Computed values

| formula | symmetry | system | method | remark | result |
|---|---|---|---|---|---|
| TiMn2S6 | P-3m1 | - | DFT-LDA | doubtful: it includes the strain energy of another functional's geometry | formation energy per atom -0.89 eV atom⁻¹ |
| CsTaAs2O8 | C2/m | -1% biaxial strain in the (010) plane | hybrid DFT (HSE06) | doubtful | directional harmonic mean hole mass ⟨1/mh*⟩⁻¹ 4.292 m0 |
| Cs2CaSnO4 | P1 | - | hybrid DFT (HSE06) | - | formation energy per atom -1.81 eV atom⁻¹ |
| La2BiAs | P4/mmm | at 0.5 GPa | AM05 | - | DOS within ~0.2 eV of EF 0.121 states/eV per atom |
| Sc4BiS3 | I4/mmm | +1% uniaxial strain along [110] | DFT (r2SCAN) | - | calculated VBM–CBM gap 0.00 eV |
| TiZnCd2 | P4/mmm | - | DFT (PBEsol) | doubtful: differences from other cells or methods may come from unequal k-meshes, smearings or other settings | G_Hill 37.12 GPa; polycrystalline Young's modulus (Hill) 98.71 GPa; single-crystal elastic constant C11 119.1 GPa; single-crystal elastic constant C12 97.87 GPa; single-crystal elastic constant C13 75.78 GPa; single-crystal elastic constant C33 132.7 GPa |
| TiTaO4 | I41/a | at 20 GPa | DFT (PBEsol) | - | V/N 9.4 Å3/atom |
| Zr6RuIn2 | P-62m | - | DFT (PBEsol) | - | formation energy per atom -0.33 eV atom⁻¹ |
| Pb2FeTaO6 (lead iron tantalate) | P4/mmm | - | hybrid DFT (HSE06) | not the ground state | magnetic moment 0.50 μB per atom |
| Ni2CuSn | Pmmn | - | PET-OMat-S (machine-learned potential) | - | G_Hill 46.46 GPa; polycrystalline Young's modulus (Hill) 126.3 GPa; relative energy vs. the Fm-3m polymorph -7.07 meV atom⁻¹; VRH Poisson's ratio 0.360; longitudinal acoustic velocity (polycrystalline average) 4.757 km s⁻¹; S-wave velocity of the polycrystalline material 2.227 km s⁻¹ |
| Fe2V3CGe3 | P63/mcm | - | DFT (PBE) | - | largest on-site spin moment 1.790 Bohr magnetons |
| GaAlN2 | Cm | -1.6% biaxial strain in the (001) plane | PET-MAD-S 1.6 (machine-learned potential) | - | V/N 10.7 Å3/atom |